Simulation summary

Tl2PdBr4Cl2 in #139 by PET-MAD-S 1.6 (machine-learned potential) => Debye temperature ΘD from the average sound velocity 131.6 K
Ir3Ni in P4/mmm by DFT (PBEsol) => Debye temperature ΘD from the average sound velocity 439.7 K
SrPtSn3 intermetallic in #42 by r2SCAN meta-GGA => Debye temperature ΘD from the average sound velocity 178.7 K
Ti2NbCu12 intermetallic in #87 by PET-OMat-S (machine-learned potential) => Debye temperature ΘD from the average sound velocity 311.4 K
zirconium palladium silicide (Zr2PdSi2) in #71 by DFT (PBEsol) => Debye temperature ΘD from the average sound velocity 489.9 K
Zr6NO2 in #58 by DFT (PBEsol) => Debye temperature ΘD from the average sound velocity 504.8 K
YGa4ScN6 in C2/m by PET-MAD-S 1.6 (machine-learned potential) => Debye temperature ΘD from the average sound velocity 619.5 K
BaHBr2 in #6 by r2SCAN meta-GGA => Debye temperature ΘD from the average sound velocity 143.6 K
Y3CuO6 in P-1 by DFT (PBEsol) => Debye temperature ΘD from the average sound velocity 489.9 K
manganese vanadium platinum carbide (MnV4PtC2) in #71 by r2SCAN meta-GGA => Debye temperature ΘD from the average sound velocity 581.5 K
hafnium titanium nitride (HfTi4N5) in #71 by DFT (PBEsol) => Debye temperature ΘD from the average sound velocity 776.2 K
CaCuO2 in Cmmm by r2SCAN meta-GGA => Debye temperature ΘD from the average sound velocity 570.8 K
HfTi4MoN6 in C2/m by DFT (PBEsol) => Debye temperature ΘD from the average sound velocity 745.4 K
Ca3Bi3As2PSeS2 in P1 by HSE06 hybrid DFT => Debye temperature ΘD from the average sound velocity 271.0 K
Y3IrO7 in Cmcm by SevenNet-0 (machine-learned potential) => Debye temperature ΘD from the average sound velocity 445.6 K
In2Na2AsP in #2 by HSE06 hybrid DFT => Debye temperature ΘD from the average sound velocity 222.3 K
GaIn4PAs4 in #8 by DFT (PBEsol) => Debye temperature ΘD from the average sound velocity 262.1 K
YIrZn in Cmcm by DFT (PBEsol) => Debye temperature ΘD from the average sound velocity 281.2 K
Ta4NbSe4 in I4/m by PET-MAD-S 1.6 (machine-learned potential) => Debye temperature ΘD from the average sound velocity 311.7 K
SrFe2O6 in P-31m by r2SCAN meta-GGA => Debye temperature ΘD from the average sound velocity 485.1 K
Pb5STe4 in Immm by GFN1-xTB (tight binding) => Debye temperature ΘD from the average sound velocity 245.2 K
WSiGe in P3212 by r2SCAN meta-GGA => Debye temperature ΘD from the average sound velocity 475.2 K
cesium rubidium lanthanum fluoride (CsRb2LaF6) in #12 by DFT (PBEsol) => Debye temperature ΘD from the average sound velocity 173.3 K
NiAuSn3 intermetallic in #14 by DFT (PBEsol) => Debye temperature ΘD from the average sound velocity 189.5 K